Calculated properties

HSE06 hybrid DFT predicts that Ag₂HgNpO₆ (P1̄, no. 2) has a theoretical E_g (direct) of 0.91 eV and a theoretical SOC-corrected band gap of 0.74 eV.